Simulation summary

compound, case, functional, remark, result
pristine W(110), "reaction C5HF6O2* + H2O → Hhfac + OH* at a full inhibitor layer of hexafluoroacetylacetone (enol) (bound by Hhfac → C5HO2F6* + ½ H2; 2.0 per nm²), surface cell area 1.48 nm², p = 10 Pa", transition-state theory on optB88-vdW//r2SCAN+rVV10, r2SCAN+rVV10 missed its lab check on layers' densities and losses, "Arrhenius activation energy of the reaction from the adsorbed state at 250 °C 0.53 eV; log10 of the surface reaction rate constant relative to the adsorbed state, k in s⁻¹, T = 250 °C 7.2; log10(k_rev/s⁻¹) at 250 °C 12.0; E_A (Arrhenius) for volatile product desorption at 250 °C 3.21 eV; lg(k_des/s⁻¹) for gaseous product desorption, T = 250 °C -10.7; log10 of the reaction probability per surface collision at 250 °C -22.7"
pristine TiN(100), "reaction [CHO2]* + Ru(tmm)(CO)3 → [CHO2]Ru(tmm)(CO)2* + CO (Ru(tmm)(CO)3 = tricarbonyl(trimethylenemethane)ruthenium) at a full inhibitor layer of HCOOH (bound by HCOOH → CHO2* + ½ H2; 5.6 per nm²), less one molecule per cell,, surface cell area 1.78 nm², p = 10 Pa", transition-state theory on rev-vdW-DF2//r2SCAN+rVV10, not checked against measurements; with estimated vibrations, "Arrhenius activation energy of the reaction from the adsorbed state at 250 °C 2.00 eV; log10 of the surface reaction rate constant relative to the adsorbed state, k in s⁻¹, T = 250 °C -6.2; log10(k_rev/s⁻¹) at 250 °C 9.6; E_A (Arrhenius) for volatile product desorption at 250 °C 0.53 eV; lg(k_des/s⁻¹) for gaseous product desorption, T = 250 °C 10.7; log10 of the reaction probability per surface collision at 250 °C -17.4"
pristine Co(0001), "reaction [C6H5N]H* + HfCl4 → [C6H5N]HfCl3* + HCl at a full inhibitor layer of aniline (bound by aniline → C6H6N* + ½ H2; 2.0 per nm²), surface cell area 1.47 nm², p = 10 Pa", transition-state theory on r2SCAN+rVV10, "not checked against measurements; from a constrained structure, not a true saddle; the true top may be higher; with estimated vibrations", "Arrhenius activation energy of the reaction from the adsorbed state at 250 °C 1.78 eV; log10(A / s⁻¹) for the reaction from the adsorbed state at 250 °C 13.1; log10 of the surface reaction rate constant relative to the adsorbed state, k in s⁻¹, T = 250 °C -4.0; log10 of the reaction probability per surface collision at 250 °C -1.7"
a-Al2O3 (7.2 OH/nm²), "reaction O-H* + WCl5 → O-WCl4* + HCl at a full inhibitor layer of bis(dimethylamino)dimethylsilane (bound by SiMe2(NMe2)2 + H* → SiC4H12N* + C2H7N; 1.8 per nm²), less one molecule per cell,, surface cell area 1.11 nm², p = 10 Pa", transition-state theory on HSE06-D3(BJ)//r2SCAN+rVV10, not checked against measurements; one patch of a glass that a learned potential made; the slab has a lower form; with estimated vibrations, "Arrhenius activation energy of the reaction from the adsorbed state at 400 °C 0.62 eV; log10 of the surface reaction rate constant relative to the adsorbed state, k in s⁻¹, T = 400 °C 9.2; log10(k_rev/s⁻¹) at 400 °C 6.8; log10 of the reaction probability per surface collision at 400 °C 0.0"
"amorphous WO3 with an OH density of 4.1 nm⁻², as a model of native W oxide", "reaction [C4H12NSi]H* + Ru(EtCp)2 → [C4H12NSi]Ru(EtCp)* + EtCpH (Ru(EtCp)2 = bis(ethylcyclopentadienyl)ruthenium) at a full inhibitor layer of bis(dimethylamino)dimethylsilane (bound by SiMe2(NMe2)2 + 2 H* → SiC4H13N* + C2H7N; 2.0 per nm²), surface cell area 1.46 nm², p = 10 Pa", transition-state theory on HSE06-D3(BJ)//r2SCAN+rVV10, "not checked against measurements; a structure isn't fully relaxed; from a constrained structure, not a true saddle; one patch of a glass that a learned potential made; with estimated vibrations", "Arrhenius activation energy of the reaction from the adsorbed state at 250 °C 5.07 eV; log10 of the surface reaction rate constant relative to the adsorbed state, k in s⁻¹, T = 250 °C -35.7; log10 of the reaction probability per surface collision at 250 °C -46.6"
pristine Cu(111), "reaction [C4H10O3P]* + Ru(tmm)(CO)3 → [C4H10O3P]Ru(tmm)(CO)2* + CO (Ru(tmm)(CO)3 = tricarbonyl(trimethylenemethane)ruthenium) at a full inhibitor layer of butylphosphonic acid (bound by BuPO3H2 → PC4H10O3* + ½ H2; 5.4 per nm²), less one molecule per cell,, surface cell area 1.48 nm², p = 10 Pa", transition-state theory on rev-vdW-DF2//r2SCAN+rVV10, "not checked against measurements; from a constrained structure, not a true saddle; the products lie above the transition state; the reference layer relaxed to a lower form; the top may be a constrained point on the way into the layer; with estimated vibrations", "Arrhenius activation energy of the reaction from the adsorbed state at 250 °C 3.16 eV; log10 of the surface reaction rate constant relative to the adsorbed state, k in s⁻¹, T = 250 °C -18.4; log10 of the reaction probability per surface collision at 250 °C -36.5"
bare Mo(110), "reaction Mo(PhEt)2 → C16H19Mo* + H* (by C-H scission; Mo(PhEt)2 = bis(ethylbenzene)molybdenum) at a full inhibitor layer of (dimethylamino)trimethylsilane (bound by SiMe3(NMe2) → SiC5H14N* + ½ H2; 2.0 per nm²), less one molecule per cell,, 1.54 nm² cell, gas at 10 Pa", transition-state theory on r2SCAN+rVV10, not checked against measurements; with estimated vibrations, "Arrhenius activation energy of the reaction from the adsorbed state at 250 °C 0.12 eV; log10(A / s⁻¹) for the reaction from the adsorbed state at 250 °C 13.1; log10 of the surface reaction rate constant relative to the adsorbed state, k in s⁻¹, T = 250 °C 11.9; log10(k_rev/s⁻¹) at 250 °C 9.5"
amorphous Ta2O5 with 4.7 OH per nm², "reaction Ru(dmbd)(CO)3 → Ru(dmbd)(CO)2* + CO (Ru(dmbd)(CO)3 = tricarbonyl(2,3-dimethylbutadiene)ruthenium), 1.27 nm² cell, gas at 10 Pa", transition-state theory on ωB97M-V//r2SCAN+rVV10, r2SCAN+rVV10 missed its lab check on sticking probabilities; one patch of a glass that a learned potential made; other bonds change too; the slab has a lower form, "Arrhenius activation energy of the reaction from the adsorbed state at 250 °C 1.64 eV; log10 of the surface reaction rate constant relative to the adsorbed state, k in s⁻¹, T = 250 °C -2.4; log10(k_rev/s⁻¹) at 250 °C 6.6; log10 of the reaction probability per surface collision at 250 °C -10.2"
amorphous HfO2 with 6.7 OH per nm², "reaction O-H* + Hf(NMe2)4 → O-Hf(NMe2)3* + HNMe2 (Hf(NMe2)4 = tetrakis(dimethylamido)hafnium) at a full inhibitor layer of 3-hexyne (bound by hexyne + H* → C6H11*; 2.5 per nm²), less one molecule per cell,, 1.19 nm² cell, gas at 10 Pa", transition-state theory on HSE06-D3(BJ)//r2SCAN+rVV10, not checked against measurements; one patch of a glass that a learned potential made; with estimated vibrations, "Arrhenius activation energy of the reaction from the adsorbed state at 250 °C 0.28 eV; log10 of the surface reaction rate constant relative to the adsorbed state, k in s⁻¹, T = 250 °C 5.4; log10(k_rev/s⁻¹) at 250 °C 5.4; log10 of the reaction probability per surface collision at 250 °C -3.6"
"methylated amorphous SiO2 (a model of SiOCH), with 2.8 Si-CH3 and 1.4 OH per nm²", "reaction O-H* + HBpin → O-B(pin)* + H2 (HBpin = pinacolborane), 1.45 nm² cell, gas at 10 Pa", transition-state theory on HSE06-D3(BJ)//r2SCAN+rVV10, r2SCAN+rVV10 missed its lab check on sticking probabilities; one patch of a glass that a learned potential made; the slab may have a lower form, "Arrhenius activation energy of the reaction from the adsorbed state at 250 °C 1.61 eV; log10 of the surface reaction rate constant relative to the adsorbed state, k in s⁻¹, T = 250 °C -3.0; log10(k_rev/s⁻¹) at 250 °C -11.9; log10 of the reaction probability per surface collision at 250 °C -13.6"
"Si(100)-(2×1), with one H on each dimer atom, carrying the product of Si-H* + RuCpEt(CO)2 → Si-RuEt(CO)2* + CpH", "reaction RuEt(CO)2* + H2 → RuH(CO)2* + C2H6 (with further changes of bonds), 1.18 nm² cell, gas at 10 Pa", transition-state theory on optB88-vdW//r2SCAN+rVV10, not checked against measurements; a lower path may exist; includes a rearrangement of the surface, "Arrhenius activation energy of the reaction from the adsorbed state at 250 °C 0.82 eV; log10 of the surface reaction rate constant relative to the adsorbed state, k in s⁻¹, T = 250 °C 5.0"
a-Si3N4 slab terminated by NH2 (4.3 nm⁻²) and NH (4.3 nm⁻²), "reaction NH2* + OctSH → C8H17S* + NH3 (OctSH = 1-octanethiol), surface cell area 2.33 nm², p = 10 Pa", transition-state theory on r2SCAN+rVV10, this method missed its lab check on sticking probabilities; its edge-sharing tetrahedra may be unusually reactive; one patch of a glass that a learned potential made; the slab has a lower form, "Arrhenius activation energy of the reaction from the adsorbed state at 250 °C 1.16 eV; log10(A / s⁻¹) for the reaction from the adsorbed state at 250 °C 11.8; log10 of the surface reaction rate constant relative to the adsorbed state, k in s⁻¹, T = 250 °C 0.6; log10(k_rev/s⁻¹) at 250 °C 1.1; log10 of the reaction probability per surface collision at 250 °C -9.6"
pristine Ru(0001), "reaction HfCl4 → HfCl3* + Cl* at a full inhibitor layer of bis(dimethylamino)dimethylsilane (bound by SiMe2(NMe2)2 → SiC6H17N2* + ½ H2; 1.9 per nm²), surface cell area 1.57 nm², p = 10 Pa", transition-state theory on optB88-vdW//r2SCAN+rVV10, "not checked against measurements; an unconfirmed saddle; the inhibitors move aside, over an unknown barrier; with estimated vibrations", "Arrhenius activation energy of the reaction from the adsorbed state at 250 °C 0.50 eV; log10 of the surface reaction rate constant relative to the adsorbed state, k in s⁻¹, T = 250 °C 8.3; log10(k_rev/s⁻¹) at 250 °C 5.6; log10 of the forward rate per site in s⁻¹ at 250 °C, ignoring the reverse reaction 2.4"
"Ge(100)-(2×1) with two H per dimer, one on each dimer atom", "reaction Ge-H* + BCl3 → Ge-Cl* + BHCl2, surface cell area 1.28 nm², p = 10 Pa", transition-state theory on rev-vdW-DF2//r2SCAN+rVV10, this method missed its lab check on sticking probabilities, "Arrhenius activation energy of the reaction from the adsorbed state at 250 °C 0.39 eV; log10 of the surface reaction rate constant relative to the adsorbed state, k in s⁻¹, T = 250 °C 8.9; log10(k_rev/s⁻¹) at 250 °C 8.4; log10 of the reaction probability per surface collision at 250 °C -5.6"
native copper oxide modeled as Cu2O(100) with 5.6 bridging OH nm⁻², "reaction O-H* + Si(nPr)(OMe)3 → O-Si(nPr)(OMe)2* + MeOH (Si(nPr)(OMe)3 = trimethoxy(propyl)silane), surface cell area 1.43 nm², p = 10 Pa", transition-state theory on optB88-vdW//r2SCAN+rVV10, r2SCAN+rVV10 missed its lab check on sticking probabilities, "Arrhenius activation energy of the reaction from the adsorbed state at 250 °C 1.04 eV; log10 of the surface reaction rate constant relative to the adsorbed state, k in s⁻¹, T = 250 °C 0.6; log10(k_rev/s⁻¹) at 250 °C -1.1; log10 of the reaction probability per surface collision at 250 °C -8.4"
"hydroxylated monoclinic ZrO2(-111), with 4.5 bridging OH per nm², carrying the product of O-H* + Ru(tmm)(CO)3 → O-Ru(CO)3(tmm·H)*", "reaction Ru(CO)3(tmm·H)* + H2 → Ru(CO)2(tmm·H)(H2)* + CO, 1.33 nm² cell, gas at 10 Pa", transition-state theory on HSE06-D3(BJ)//r2SCAN+rVV10, not checked against measurements; a lower path may exist; the ligand could probably leave far faster unaided, "Arrhenius activation energy of the reaction from the adsorbed state at 250 °C 0.97 eV; log10 of the surface reaction rate constant relative to the adsorbed state, k in s⁻¹, T = 250 °C 4.8; log10(k_rev/s⁻¹) at 250 °C 11.6; log10 of the reaction probability per surface collision at 250 °C -8.7"